{"formula": "Cl-covered Si(100)-p(2×1) with all dimers doubly occupied (one Cl per dimer Si)", "case": "surface Si atom (bonded to 3 Si, and to N of the adsorbate; 1.7 Å below the adsorbate-free surface's top heavy atom) beside reacted Zr(NMe2)4 (split into C6H18ClN3Zr (with Cl from the slab, with no bond to the surface) and C2H6N (on Si)), at a coverage of 0.85/nm²", "xc": "HSE06 ΔSCF on r2SCAN+rVV10 geometries", "remark": "its lab check passed, but had no case like this; other products may be lower", "core-level Si 2p3/2 binding energy (from the vacuum level of the adsorbate-free surface, calibrated to one measured line) [eV]": 105.86, "core-level Si 2p3/2 binding-energy shift (relative to the substrate's own line) [eV]": 0.79}
{"formula": "SiO2(101) (α-cristobalite, single SiOH: 4.9 nm⁻²)", "case": "surface Si atom (bonded to 3 O, and to F of the adsorbate; 1.8 Å below the adsorbate-free surface's top heavy atom) beside reacted XeF2 (split into FHOXe (with OH from the slab, with no bond to the surface) and F (on Si)), at a coverage of 0.61/nm²", "xc": "HSE06 ΔSCF on r2SCAN+rVV10 geometries", "remark": "its lab check passed, but had no case like this; other products may be lower", "core-level Si 2p3/2 binding energy (from the vacuum level of the adsorbate-free surface, calibrated to one measured line) [eV]": 109.15, "core-level Si 2p3/2 binding-energy shift (relative to the substrate's own line) [eV]": 0.46}
{"formula": "bare NiSi(010), in the setting Pnma, whose b is the shortest axis", "case": "surface Si atom (bonded to 4 Ni and Si, and to F of the adsorbate; 0.1 Å above the adsorbate-free surface's top heavy atom; one of 2 alike) beside reacted octafluorocyclobutane (split into C4F6 (with no bond to the surface) and 2 × F (on Si)), coverage 0.89 per nm²", "xc": "r2SCAN ΔSCF on r2SCAN+rVV10 geometries", "remark": "its lab check passed, but had no case like this; the thin slab distorts; the surface is metastable, as it has a lower form; other products may be lower", "core-level Si 2p3/2 binding energy (from the Fermi level, calibrated to one measured line) [eV]": 100.04, "core-level Si 2p3/2 binding-energy shift (relative to the substrate's own line) [eV]": 0.47, "initial-state part of the Si 2p3/2 shift (relative to the substrate's own line) [eV]": 0.18, "final-state (screening) part of the Si 2p3/2 shift (relative to the substrate's own line) [eV]": 0.29}
{"formula": "bare CoSi2(111), ending in a Si-Co-Si trilayer", "case": "surface Si atom (bonded to H, 3 Co and 2 Si, and to Ge of the adsorbate; 0.1 Å below the adsorbate-free surface's top heavy atom) beside reacted GeH4 (split into GeH2 (on Co and Si) and 2 × H (on Si)), coverage 0.91 per nm²", "xc": "RPBE ΔSCF on r2SCAN+rVV10 geometries", "remark": "its lab check passed, but had no case like this; other products may be lower", "core-level Si 2p3/2 binding energy (from the Fermi level, calibrated to one measured line) [eV]": 99.50, "core-level Si 2p3/2 binding-energy shift (relative to the substrate's own line) [eV]": 0.00}
{"formula": "bare β-Si3N4 (0001) surface", "case": "surface Si atom (bonded to 3 N, and to P of the adsorbate; 0.1 Å below the adsorbate-free surface's top heavy atom) beside reacted PH3 (split into PH2 (on Si) and H (on N)), at a coverage of 0.67/nm²", "xc": "PBEsol ΔSCF on r2SCAN+rVV10 geometries", "remark": "its lab check passed, but had no case like this; the surface is metastable, as it has a lower form; other products may be lower", "core-level Si 2p3/2 binding energy (from the vacuum level of the adsorbate-free surface, calibrated to one measured line) [eV]": 106.02, "core-level Si 2p3/2 binding-energy shift (relative to the substrate's own line) [eV]": -0.71}